crystal; space group; system; functional; remark; result; experimental value
CaMgSeS; Amm2; -3.6% uniaxial strain parallel to [010]; HSE06; -; lowest zone-center optical phonon frequency (negative if imaginary) -126.1 1/cm; -
Al4P2AsSb; Amm2; -; rSCAN; -; formation energy from the elements -0.6 eV/atom; -
tin disulfide (SnS2); Pna21; -; r2SCAN; -; ε_s 9; SnS2 (P-3m1): static permittivity 17.8 (in the basal plane, infrared reflectivity)
SnGe4Se4Te; R3m; -1.5% biaxial strain in the (0001) plane; r2SCAN; without LO-TO splitting; highest phonon wavenumber at q = 0 (without LO–TO splitting) 214 1/cm; -
KTlS3; Cmc21; +1.12% shear strain between [001] and [010]; PBEsol; doubtful; "mean clamped-ion dielectric constant 7.758; isotropically averaged refractive index n(λ → ∞) 2.785"; -
TiAgAl5; P4/mmm; -; SevenNet-0 (machine-learned potential); -; bulk modulus B 93 GPa; -
Cs2Cd2SSe2; C2/m; -; PET-OMAD-S (machine-learned potential); -; "Hill-averaged shear modulus G_H 9.84 GPa; polycrystalline Young's modulus (Hill) 25.49 GPa; Poisson's ratio (Hill) 0.295; isotropic aggregate V_P 2.610 km/s; transverse elastic wave velocity in the polycrystal 1.408 km/s; Debye temperature from elastic wave velocities 146.6 K"; -
CdC2N2Se2; C2/c; -; r2SCAN; -; mean bond length between the Cd site and its 4 nearest neighbours 2.495 Å; -
Ag4Al; Immm; -; PBEsol; without LO-TO splitting; highest phonon wavenumber at q = 0 (without LO–TO splitting) 216 1/cm; -
Mg4Sb5As3; P1; -; PBEsol; -; cell volume per atom 32 Å³ per atom; -
K2SeCl4; I4/mmm; -; PBE0; -; calculated band gap 4.2 eV; -
La3ScO; Pm-3m; -; SevenNet-l3i5 (machine-learned potential); -; bulk modulus B 62 GPa; -